crystal; space group; functional; mean atomic volume [Å³ per atom]
Hf4N5; C2/m; DFT (r2SCAN); 12.7
Ag12RhWO8(PO4)2; F23; DFT (r2SCAN); 14.2
Sr4Ca2Hf3O10S2; P21/c; DFT (r2SCAN); 16.0
La₁₆TbIr₁₅O₄₈; P1̄; r2SCANh; 12.8